Simulation summary

SiF3N(CH3)2 adsorbate on the Si termination of HfSi(210) (axis convention b < c < a) by rev-vdW-DF2 → adsorption-induced change in zero-point energy 0.03 eV, net atoms-in-molecules (AIM) charge of the adsorbate -0.14 e, ΔWF on adsorption, 1.07 nm² per adsorbate -0.49 eV, highest adsorbate normal-mode frequency (harmonic approximation) 3029 cm^-1
Al3Nb (niobium trialuminide) (I4/mmm, no. 139), Ti dopant on an Al site (Ti(Al)), Al site (2b) in the TiAl3-type structure by PBEsol + defect scattering theory (remark: not checked against measurements; only the initial slope, as a whole at.% may add far less) → average residual resistivity per at.% over crystal directions, dilute limit 68.0 μΩ cm per at.%